Computed values

- Pb2CdUO8 (space group No. 65): r²SCAN+SOC spin-orbit-induced spin splitting in the valence band 0.00 meV, valence-band spin-splitting constant 0.00 eV Å, conduction-band spin splitting 0.00 meV, spin-splitting parameter α of the conduction band 0.00 eV Å
- C7H7Ag2BrO8S (space group No. 2): r²SCAN+SOC spin-orbit-induced spin splitting in the valence band 0.00 meV, valence-band spin-splitting constant 0.00 eV Å, conduction-band spin splitting 0.00 meV, spin-splitting parameter α of the conduction band 0.00 eV Å